DFT results

- alpha-quartz SiO$_{2}$ (P3$_{2}$21), complex formed by Si-site P and a H interstitial, N↑ − N↓ equivalent to 1 μB at q = -1 and 0 μB at q = -2, higher-lying local minimum at q = -2: r²SCAN (remark: one charge is never the lowest (negative U); the pair isn't bound at some charges; one vibration describes it poorly; such values missed their lab check) Huang–Rhys factor on the q = -1 potential energy surface, starting from the q = -2 structure 60, ħω_eff, charge state q = -1, along the -1/-2 configuration coordinate 36 meV, ħω_eff, charge state q = -2, along the -1/-2 configuration coordinate 22 meV, luminescence band width at 0 K for capture of a hole by the defect with charge -2 0.60 eV